orthorhombic HfPtGe (Pnma, no. 62), (001) slab, 15.3 Å thick / r2SCAN / work function 4.27 eV
tetragonal Fe2B (I4/mcm, no. 140), Ru_Fe defect, 1 of 16 replaced / PBEsol / lattice constant a 5.014 Å / lattice constant c 4.180 Å / mean distance from the doped site to its 15 nearest neighbours 2.494 Å / change in volume per atom 1.772 %
C15 TaV2 (Fd-3m), Pb substituting for Ta, 1 in 8 / LDA / density of states within about 0.4 eV of the Fermi level 1.098 states/eV per atom
monoclinic K2HTiF7 (P21/m, no. 11), vanadium substituting for Ti, 1 of 4 replaced / BEEF-vdW (remark: doubtful: it includes the strain energy of another functional's geometry) / substitution energy 2.87 eV